Simulation summary

- MgRh₂Pt in #123, calcium at the magnesium position (CaMg), sublattice concentration 1/8: LDA (remark: doubtful: it includes the strain energy of another functional's geometry) ΔE_sub 0.56 eV